When Co2SSb2O [Pm] (+0.75% biaxial strain in the (010) plane) is calculated with PBE, the longest distance from S to its first shell of neighbours is 2.494 Å and the strain normal to the (010) plane is -0.628 %.